formula & system & method & remark & result \\
\hline
H–Si(111) (one H on each surface Si) & ordered monolayer of the alkyne C12H5F17 (Si-H* + R-C≡CH → Si-CH=CHR*, R = 1H,1H,2H,2H-perfluorodecyl), Γ = 2.61 molecules nm⁻², 1/cell & BEEF-vdW on rev-vdW-DF2 geometries & not checked against measurements & ΔE$_{rxn}$ per molecule (vs uncoated surface + gas, negative if favourable) -2.70 eV \\
unmodified Cu$_{2}$O (111) surface & ordered monolayer of the alcohol C10H5F17O (R-OH → RO* + H*, R = 1H,1H,2H,2H-perfluorodecyl, H* on a surface anion), Γ = 1.61 molecules nm⁻², 1/cell & r²SCAN+rVV10 on rev-vdW-DF2 geometries & not checked against measurements; a non-stoichiometric surface may be more stable; protons moved, so the layer isn't quite the equation's product; includes a rearrangement of the surface; the reference surface relaxed to a lower form & ΔE$_{rxn}$ per molecule (vs uncoated surface + gas, negative if favourable) -2.06 eV \\
bare Ag(111) & ordered monolayer of the carboxylic acid C19H38O2 (R-COOH → RCOO* + ½ H2, R = octadecyl), 3.97 molecules per nm², 2 per cell & BEEF-vdW on rev-vdW-DF2 geometries & not checked against measurements & ΔE$_{rxn}$ per molecule (vs uncoated surface + gas, negative if favourable) -0.93 eV; work function Φ of the uncoated substrate 4.64 eV \\
WO$_{3}$(001) (monoclinic, clean surface) & ordered monolayer of the alcohol C8H18O (R-OH → RO* + H*, R = octyl, H* on a surface anion), Γ = 1.84 molecules nm⁻², 1/cell & r²SCAN+rVV10 on rev-vdW-DF2 geometries & not checked against measurements; protons moved, so the layer isn't quite the equation's product & ΔE$_{rxn}$ per molecule (vs uncoated surface + gas, negative if favourable) -1.88 eV \\